## Sc4Sb2SiP (P-3m1)
BEEF-vdW results
formation energy from the elements: -0.92 eV/atom

## Ca5PdAg4 (P4/mmm)
PET-OMAD-S (machine-learned potential) results
formation energy from the elements: -0.36 eV/atom

## NaAg3HfS4 (Ima2)
PET-MAD-S 1.6 (machine-learned potential) results
formation energy from the elements: -0.82 eV/atom

## Mo2GaC (P-6m2)
RPA@r2SCAN results
formation energy from the elements: -0.10 eV/atom